With r²SCAN+rVV10, we obtain for orthorhombic elemental iodine in Cmce, No. 64 a splitting of the top two valence bands of 0.00 eV.

With r²SCAN+rVV10, we obtain for C22H13ClN2 in P-1, No. 2 a splitting of the top two valence bands of 0.21 eV.